Relaxed structures from a DFT study of an ordered monolayer of the phosphonic acid C6H7O3P (R-PO(OH)2 → RPO3H* + ½ H2, R = phenyl) on bare W(110)

They can include metastable forms, forms that only their symmetry keeps from distorting, and reference structures, such as a clean host or a free molecule. Many lattices were held, and may come from another functional. Learned potentials proposed many of the starting structures, and made any amorphous part.

A slab (12 C, 12 H, 6 O, 2 P and 28 W atoms), relaxed in rev-vdW-DF2 with the first 14 atoms held:
60
Lattice="0 7.7436 0 -6.3882 2.5812 0 0 0 36" pbc="T T F"
W -1.825 1.291 1
W -5.476 3.872 1
W -2.738 3.872 1
W 0 3.872 1
W -3.65 6.453 1
W -0.913 6.453 1
W -4.563 9.034 1
W 0 0 3.235
W -3.65 2.581 3.235
W -0.913 2.581 3.235
W -4.563 5.162 3.235
W -1.825 5.162 3.235
W -5.476 7.744 3.235
W -2.738 7.744 3.235
W -1.834 1.277 5.494
W -5.479 3.873 5.454
W -2.738 3.876 5.484
W -6.384 6.453 5.474
W -3.639 6.458 5.502
W -0.924 6.456 5.495
W -4.558 9.037 5.479
W -0.027 0.017 7.708
W -3.648 2.57 7.665
W -0.935 2.576 7.651
W -4.546 5.145 7.7
W -1.811 5.148 7.727
W -5.462 7.752 7.658
W -2.762 7.726 7.825
C -0.554 1.493 9.74
C -6.093 5.253 9.72
O -5.476 7.746 9.669
C -4.958 2.596 9.765
C -4.108 3.757 9.768
C -6.38 2.748 9.894
O -1.553 4.824 9.855
C -4.654 5.079 9.869
H -1.573 1.622 10.094
H -3.096 3.637 10.15
O -2.853 7.762 10.066
H -4.544 9.404 10.13
H -4.077 5.856 10.35
P -0.167 4.296 10.357
H -0.556 7.126 10.388
H -2.181 5.585 11.243
P -2.91 7.622 11.603
O -0.056 4.397 11.858
O -2.589 6.119 11.988
H -5.186 7.511 12.119
O -4.25 8.02 12.261
C -1.77 0.884 12.561
H -3.144 2.561 12.67
H -0.245 7.088 12.72
C -0.552 0.352 13.012
C -2.183 2.154 12.998
C -1.384 2.882 13.875
C -6.139 3.677 13.88
H -5.195 3.256 14.233
H -1.704 3.874 14.199
C -0.168 2.355 14.315
H -5.928 5.514 14.996
